First-principles data

Compound & Symmetry & System & observed & Functional & Remark & Result \\
\hline
monoclinic Bi2Se3 (bismuth selenide) & P2_1/m & - & Bi2Se3 (R-3m): density = 7.27 g/cm³ (solid at its melting point), cohesive energy = 2.62 eV per atom (heats of formation) & r²SCAN+rVV10 & - & theoretical density 7.12 g/cm^3; decomposition energy ΔEd (compound minus competing phases) 13 meV per atom; cohesive energy of the solid 3.07 eV/atom \\
tetragonal Ag2MgGeTe4 & I-42m & - & - & r²SCAN+rVV10 & - & net magnetic moment μ 0.00 μB per atom \\
AuAlWO6 & C2 & no spin & - & r2SCAN & - & formation energy -1.87 eV/atom \\
Ta2S5 & C2/m & - & - & r2SCAN & - & net magnetic moment μ 0.00 μB per atom \\
monoclinic B4CN4 & Cm & - & - & r²SCAN+rVV10 & - & incompressibility 146 GPa \\
tetragonal Ba4Mn2TaSbO11F & I4mm & - & - & r2SCAN & not an altermagnet & transport spin polarization for the optimal current direction 0.00 %; maximum altermagnetic splitting ΔE_max 0.00 eV; mean altermagnetic band splitting 0.000 eV \\
monoclinic Fe2SeS2 & Cc & - & - & r²SCAN+rVV10 & - & volume 21.5 Å^3/atom \\
cubic Ra2CaMoO6 (radium calcium molybdenum oxide) & Fm-3m & - & - & r2SCAN & - & formation energy -2.89 eV/atom \\